Simulation summary

Q: What does r2SCAN meta-GGA give for LaPt (Cmcm)?
A: The ρ is 10.96 g/cc, the E_hull (compound itself excluded from the hull) is -78 meV atom⁻¹, the E_coh is 6.08 eV atom⁻¹ and the N(EF) is 0.74 per eV per atom.

Task: estimate the r2SCAN meta-GGA result for FeCo2Ni3Pt3 (C2).
Answer: ρ 13.76 g/cc, E_hull (compound itself excluded from the hull) 48 meV atom⁻¹ and N(EF) 0.72 per eV per atom

Q: What does r2SCAN+rVV10 give for indium sulphide (P63mc)?
A: The ρ is 4.81 g/cc and the E_coh is 3.64 eV atom⁻¹.
As measured, In2S3 (I41/amd) has a cohesive energy of 3.45 eV per atom (heats of formation). As measured, In2S3 (β, I41/amd) has a density of 4.63 g/cm³ (300 K).

Q: What does r2SCAN meta-GGA give for K4Sn3Nb8O24 (R3m)?
A: The ρ is 5.25 g/cc, the E_hull (compound itself excluded from the hull) is 75 meV atom⁻¹, the E_coh is 5.95 eV atom⁻¹ and the N(EF) is 0.21 per eV per atom.

Task: estimate the r2SCAN+U result for Cu2Zn3O5 (I-4m2).
Answer: ρ 5.85 g/cc and E_hull (compound itself excluded from the hull) 45 meV atom⁻¹

Task: estimate the r2SCAN meta-GGA result for Cs2PbSi (I-4c2).
Answer: ρ 4.75 g/cc, E_hull (compound itself excluded from the hull) 27 meV atom⁻¹ and E_coh 2.47 eV atom⁻¹

Task: estimate the r2SCAN meta-GGA result for BeAl2S4 (Fd-3m).
Answer: ρ 2.76 g/cc, E_hull (compound itself excluded from the hull) 22 meV atom⁻¹ and E_coh 4.48 eV atom⁻¹

Task: estimate the r2SCAN meta-GGA result for RbTlEr4Ta2W4O24 (P-1).
Answer: ρ 5.58 g/cc and E_hull (compound itself excluded from the hull) 92 meV atom⁻¹

Q: What does r2SCAN meta-GGA give for Zr2Nb2Zn (I4/mmm)?
A: The ρ is 7.49 g/cc, the E_hull (compound itself excluded from the hull) is 9 meV atom⁻¹, the E_coh is 5.25 eV atom⁻¹ and the N(EF) is 1.11 per eV per atom.

Q: What does r2SCAN meta-GGA give for Co2NiBe6 (P-62m)?
A: The ρ is 4.80 g/cc, the E_hull (compound itself excluded from the hull) is 196 meV atom⁻¹, the E_coh is 4.19 eV atom⁻¹ and the N(EF) is 0.30 per eV per atom.

Q: What does rev-vdW-DF2 give for SbTe4 (C2/m)?
A: The ρ is 6.48 g/cc, the E_hull (compound itself excluded from the hull) is 53 meV atom⁻¹ and the N(EF) is 0.48 per eV per atom.

Task: estimate the r2SCAN meta-GGA result for half-Heusler TaFeSb.
Answer: ρ 11.51 g/cc, E_hull (compound itself excluded from the hull) -55 meV atom⁻¹ and E_coh 5.24 eV atom⁻¹

Task: estimate the r2SCAN meta-GGA result for Ba4BiSb3O12 (R-3).
Answer: ρ 7.05 g/cc, E_hull (compound itself excluded from the hull) 36 meV atom⁻¹ and E_coh 4.82 eV atom⁻¹

Q: What does r2SCAN meta-GGA give for LaRuSn3 (Pm-3n)?
A: The ρ is 8.36 g/cc, the E_hull (compound itself excluded from the hull) is -25 meV atom⁻¹, the E_coh is 4.57 eV atom⁻¹ and the N(EF) is 0.54 per eV per atom.

Q: What does r2SCAN meta-GGA give for Rb4Ga4Ge19 (P-43n)?
A: The ρ is 5.26 g/cc, the E_hull (compound itself excluded from the hull) is -73 meV atom⁻¹ and the E_coh is 3.45 eV atom⁻¹.

Q: What does r2SCAN+rVV10 give for BiScS2 (C2/c)?
A: The ρ is 5.41 g/cc, the E_hull (compound itself excluded from the hull) is 41 meV atom⁻¹, the E_coh is 4.65 eV atom⁻¹ and the N(EF) is 0.13 per eV per atom.